Calculated properties

## GaAl4N5 (Imm2)
GGA-PBEsol results
remark: doubtful
direction-averaged hole mass m_h (harmonic mean): 0.895 m0

## MgZnSi2As4 (Pc)
PBEsol+U results
direction-averaged hole mass m_h (harmonic mean): 0.236 m0

## BaRhO6I (P312)
r²SCAN+D3(BJ) results
direction-averaged hole mass m_h (harmonic mean): 4.050 m0

## Na2TaNbO6 (Imm2)
r²SCAN results
remark: doubtful
direction-averaged hole mass m_h (harmonic mean): 1.635 m0

## Ba2Te2SeS (P1)
mBEEF results
remark: doubtful: the k-mesh, or the interpolation on it, may be too coarse
direction-averaged hole mass m_h (harmonic mean): 0.036 m0
Ba2Se3S–Ba2Te3S mixing energy (P1 endmembers as reference): 13.05 meV per atom

## Pb3HgSeTe3 (Amm2)
HLE16 results
direction-averaged hole mass m_h (harmonic mean): 0.279 m0

## BeZn3S2Se2 (Cmm2)
r²SCAN results
direction-averaged hole mass m_h (harmonic mean): 0.443 m0

## NaBeN (P63/mmc)
AK13 results
remark: doubtful
direction-averaged hole mass m_h (harmonic mean): 0.873 m0

## In2Al2As3Sb (Pmm2)
GGA-PBEsol results
direction-averaged hole mass m_h (harmonic mean): 0.077 m0
Voigt–Reuss–Hill shear modulus: 29.51 GPa
Young's modulus E in the Hill approximation: 75.85 GPa
Poisson's ratio (Voigt–Reuss–Hill average): 0.285
Vickers hardness H_V from an empirical formula: 4.456 GPa

## ScInPbBr6 (P312)
OFR2 results
direction-averaged hole mass m_h (harmonic mean): 1.585 m0

## Ag4C2S3O3 (Pm)
LDA results
direction-averaged hole mass m_h (harmonic mean): 1.062 m0

## Pb2Nb2O7 (Cmc21)
GGA-PBEsol results
direction-averaged hole mass m_h (harmonic mean): 1.690 m0
Voigt–Reuss–Hill shear modulus: 46.98 GPa
Young's modulus E in the Hill approximation: 119.5 GPa
Poisson's ratio (Voigt–Reuss–Hill average): 0.272
polycrystalline longitudinal elastic wave velocity v_l: 4.428 km s⁻¹